At the DFT-HSE06 level, an O vacancy with added 2 H near the interface of amorphous HfO2 on amorphous SiO2 (1.5 Å into the amorphous SiO2 from interface 1) (remark: one site in one model; includes a wider rearrangement of the stack; this method missed its lab check) shows an Et − Ev (+2/0), a-HfO2 of 3.22 eV.
According to HISS, a-HfO2/a-Al2O3 interface with a nearby oxygen vacancy (5.0 Å from interface 1 in a-Al2O3, coordinated by 3 Al) (remark: one site in one model; a metastable level in HSE06; includes a wider rearrangement of the stack; a lower state of another sort isn't counted; not converged with the cell's size; an unsure charge correction; a lower structure may be missing; the same calculation in HSE06 missed its lab check) has an Et − Ev (+2/+1), a-HfO2 of 4.53 eV.